cubic InP (F4̄3m), Heᵢ migration, path: the lowest for long-range travel, charge 0 / DFT (PBEsol) / migration barrier 0.49 eV
diffusion of the interstitial C along the (112)[1-10] symmetric tilt grain boundary in θ-CuAl2 / DFT (PBEsol) (remark: not checked against measurements; some host atoms leave their sites in the lowest form) / migration barrier (along [1-10]) 1.37 eV / migration barrier (along [11-1]) 1.37 eV / migration barrier in the easiest direction minus the bulk's 0.66 eV / migration barrier in the easiest direction minus the bulk's, plus the segregation energy 0.35 eV
Re (P63/mmc), Os migration by the vacancy mechanism, on Re's site, paired with a vacancy of Re / DFT (r2SCAN) (remark: not checked against measurements) / migration barrier (in all three dimensions) 2.25 eV / top of the highest hop in which the guest moves (above the lowest guest-vacancy pair) 2.25 eV / solute-vacancy binding energy (positive if they attract) 0.02 eV
diffusion of the pair of substitutional Cl and a vacancy on Al sites along the coincidence interface of Al3Sc(111) with Ti-terminated TiN(111), 1:4 heterointerface supercell, azimuthal angle 0°, misfit strain of -3.4% and -3.4% accommodated in TiN / RPBE (remark: the same calculation in r2SCAN missed its lab check; an idealized interface) / migration barrier (along [10-1]) 1.45 eV / migration barrier (along [-12-1]) 1.45 eV / migration barrier in the easiest direction minus the bulk's 0.04 eV / migration barrier in the easiest direction minus the bulk's, plus the segregation energy 0.08 eV
TaN (P6̄m2), Gaᵢ migration / PBEsol on r2SCAN geometries (remark: not checked against measurements) / migration barrier (within the (001) plane) 2.46 eV / upper bound on the migration barrier (in all three dimensions) 4.20 eV / solution energy at the highest saddle (against bulk Ga) 12.87 eV / energy of the true interstitial above the lowest form, where it takes a host atom's site 0.82 eV / migration barrier as a true interstitial, never resting on a host atom's site 1.99 eV
TaTiN₂ (I4₁/amd), Mnᵢ migration, ordered phase of the alloy / DFT (r2SCAN) (remark: not checked against measurements) / migration barrier (along [100]) 0.85 eV / migration barrier (in all three dimensions) 0.92 eV / solution energy at the highest saddle (against bulk Mn) 6.67 eV
TaC (Fm3̄m), Sn diffusion via vacancies, substitutional on the Ta site, paired with V_Ta / RPBE on r2SCAN geometries (remark: not checked against measurements; activation energies built on it missed their lab check) / migration barrier (in all three dimensions) 5.01 eV / top of the highest hop in which the guest moves (above the lowest guest-vacancy pair) 1.83 eV
O interstitial transport along the (011) twin in MnP-structured NiSi / DFT (PBEsol) (remark: not checked against measurements; some host atoms leave their sites in the lowest form) / migration barrier (along [100]) 1.09 eV / migration barrier (along [01-1]) 1.09 eV / migration barrier in the easiest direction minus the bulk's 0.54 eV / migration barrier in the easiest direction minus the bulk's, plus the segregation energy 0.09 eV
ZrB₂ (P6/mmm), Sbᵢ migration / PBEsol on r2SCAN geometries (remark: not checked against measurements) / migration barrier (within the (001) plane) 3.38 eV / upper bound on the migration barrier (in all three dimensions) 5.88 eV / energy of the true interstitial above the lowest form, where it takes a host atom's site 3.80 eV / migration barrier as a true interstitial, never resting on a host atom's site 2.31 eV
Al (Fm3̄m), K diffusion via vacancies, substitutional on the Al site, paired with V_Al / optB86b-vdW on r2SCAN geometries (remark: not checked against measurements) / migration barrier (in all three dimensions) 0.79 eV / top of the highest hop in which the guest moves (above the lowest guest-vacancy pair) 0.79 eV / solute-vacancy binding energy (positive if they attract) 0.73 eV
diffusion of the pair of substitutional Ta and a vacancy on Al sites along the Σ5 (310)[001] symmetric tilt grain boundary in L12 Al3Sc / RPBE (remark: not checked against measurements) / migration barrier (along [001]) 1.95 eV / migration barrier (along [1-30]) 3.57 eV / migration barrier in the easiest direction minus the bulk's 0.43 eV / migration barrier in the easiest direction minus the bulk's, plus the segregation energy -1.77 eV
MoP (P-6m2), Cd migration by the vacancy mechanism, on P's site, paired with a vacancy of P / DFT (r2SCAN) (remark: not checked against measurements; activation energies built on it missed their lab check) / migration barrier (within the (001) plane) 1.85 eV / upper bound on the migration barrier (in all three dimensions) 4.32 eV / top of the highest hop in which the guest moves (above the lowest guest-vacancy pair) 1.71 eV